DFT results

cubic RuAl (Pm-3m), Al interstitial / RPBE (remark: not checked against measurements; its lowest form is Al on Ru's site plus Ru interstitial; uses lower magnetic states in which it wasn't relaxed) / effective formation energy (stoichiometric crystal at 300 °C) 5.05 eV / binding energy (positive if they attract) (Al on Ru's site and Ru interstitial) 1.00 eV